DFT results

r2SCAN meta-GGA gives Heusler Ru2TiSn in Fm-3m a crystallographic density Dx of 10.02 g/cm3 and a cohesive energy of the solid of 5.78 eV per atom.

r²SCAN+rVV10 gives ZrO(NO₃)₂ in Pnma a crystallographic density Dx of 3.03 g/cm3, a formation energy ΔEcp relative to the most competing phases of 25 meV/atom and a cohesive energy of the solid of 4.85 eV per atom.

r2SCAN meta-GGA predicts that NiPd in P6̄m2 has a crystallographic density Dx of 10.49 g/cm3, a formation energy ΔEcp relative to the most competing phases of 125 meV/atom, a cohesive energy of the solid of 4.27 eV per atom and a density of states at the Fermi energy of 1.42 per eV per atom.

r²SCAN+rVV10 gives TiSeF₈ in P2₁/c (NSP calculation) a crystallographic density Dx of 3.24 g/cm3 and a cohesive energy of the solid of 4.22 eV per atom.

r²SCAN+rVV10 gives Ag3RuCl6 in R3 a crystallographic density Dx of 4.87 g/cm3, a formation energy ΔEcp relative to the most competing phases of 18 meV/atom and a cohesive energy of the solid of 3.12 eV per atom.

r2SCAN meta-GGA predicts that (NH₄)₅KTa₆Cl₂₀ in Cm has a crystallographic density Dx of 3.39 g/cm3, a formation energy ΔEcp relative to the most competing phases of 13 meV/atom and a cohesive energy of the solid of 3.84 eV per atom.

r²SCAN+rVV10 predicts that Sc₂SnSiSe₆ in P1̄ has a crystallographic density Dx of 4.38 g/cm3, a formation energy ΔEcp relative to the most competing phases of 27 meV/atom and a cohesive energy of the solid of 4.50 eV per atom.

r2SCAN meta-GGA gives Sc₂ZrO₅ in P2₁/c a crystallographic density Dx of 4.62 g/cm3, a formation energy ΔEcp relative to the most competing phases of 29 meV/atom and a cohesive energy of the solid of 7.28 eV per atom.

r²SCAN+rVV10 gives AlSn₃Sb₃ in P3̄m1 a crystallographic density Dx of 5.91 g/cm3, a formation energy ΔEcp relative to the most competing phases of 30 meV/atom, a cohesive energy of the solid of 3.26 eV per atom and a density of states at the Fermi energy of 0.23 per eV per atom.

r2SCAN meta-GGA predicts that B2 CdO has a crystallographic density Dx of 8.85 g/cm3, a formation energy ΔEcp relative to the most competing phases of 424 meV/atom, a cohesive energy of the solid of 2.79 eV per atom and a density of states at the Fermi energy of 0.06 per eV per atom. In experiments on CdO (Fm-3m), the cohesive energy is 147.5 kcal/mol (atomization energy per formula unit). In experiments on CdO (rock-salt, Fm-3m), the density is 8.15 g/cm³.

r²SCAN+U gives Pt₂CrTiO₆ in Pm a crystallographic density Dx of 8.98 g/cm3, a formation energy ΔEcp relative to the most competing phases of 43 meV/atom and a density of states at the Fermi energy of 0.11 per eV per atom.

r²SCAN+U gives VF3 in R-3c a crystallographic density Dx of 3.58 g/cm3. Experiment gives it a density of 3.363 g/cm³ (292 K).

r2SCAN meta-GGA gives Cu₂Ti₂O₅ in C2/m a crystallographic density Dx of 5.05 g/cm3, a formation energy ΔEcp relative to the most competing phases of 243 meV/atom, a cohesive energy of the solid of 5.63 eV per atom and a density of states at the Fermi energy of 0.49 per eV per atom.

r2SCAN meta-GGA predicts that BeB2O4 in I4cm has a crystallographic density Dx of 1.79 g/cm3, a formation energy ΔEcp relative to the most competing phases of 57 meV/atom and a cohesive energy of the solid of 6.58 eV per atom.

r2SCAN meta-GGA predicts that Cd₂Sc₂O₅ in C2/m has a crystallographic density Dx of 5.62 g/cm3, a formation energy ΔEcp relative to the most competing phases of 41 meV/atom and a cohesive energy of the solid of 5.37 eV per atom.

r2SCAN meta-GGA gives YMo₂N₅ in P1̄ a crystallographic density Dx of 6.32 g/cm3, a formation energy ΔEcp relative to the most competing phases of 80 meV/atom, a cohesive energy of the solid of 5.70 eV per atom and a density of states at the Fermi energy of 0.22 per eV per atom.